DFT-PBEsol run on clean Si(001)-(2×1) surface, band of the Ge-Si stretch of SiH bonded to two Cl and Ge (mixed with the skeletal bend at SiH bonded to two Cl and Ge; one mode per cell) at the reacting site after the step SiH2Cl2(g) → SiHCl2* + H* (at neighbouring atoms of two dimers in one row (bare Ge and bare Ge)), A_cell = 2.4 nm² (remark: not checked against measurements; the product may have lower forms) finished: infrared intensity (per cell, field normal to the surface) = 0.2 km/mol
rev-vdW-DF2 run on α-cristobalite SiO₂(101) surface with 4.9 single silanol groups per nm², band of the rock of CH3 bonded to O (6 modes per cell) at the reacting site after the step O-H* + Hf(OMe)4 → O-Hf(OMe)3* + MeOH, A_cell = 1.6 nm² (remark: not checked against measurements; the product may have lower forms) finished: infrared intensity (per cell, field normal to the surface) = 6.4 km/mol